Crystal & Space group & System & Method & Result \\
\hline
Fe3Sn & P63/mmc & no spin & RPBE & density of states within about 0.2 eV of the Fermi energy 2.947 states/eV per atom \\
LiNd2AgP4 & P-4m2 & - & DFT (PBE) & maximum spin magnetic moment on a single atom 2.851 μ_B \\